DFT results

Cu2As4S3Cl2 [#11] by r2SCAN and r2SCAN+rVV10 → low-frequency dielectric constant 8.9
Lu2CuB4O10 [#14] by r2SCAN and HSE06 → low-frequency dielectric constant 10.0
YbOBr [#129] by PBEsol+U → low-frequency dielectric constant 15.4
Hf2Pt2AlBi [I-42d] by DFT-r2SCAN → low-frequency dielectric constant 21.3
SrBr2·H2O [#62] by DFT-r2SCAN → low-frequency dielectric constant 9.5
Ag2F3 [C2/c] by r2SCAN and HSE06 → low-frequency dielectric constant 10.6
double perovskite Ca2InNbO6 by DFT-r2SCAN → low-frequency dielectric constant 26.8 [experiment: Ca(In0.5Nb0.5)O3 (alloy, perovskite): static permittivity = 30 (ceramic, microwave frequency)]
BaCuTiS3 [#63] by r2SCAN and HSE06 → low-frequency dielectric constant 19.0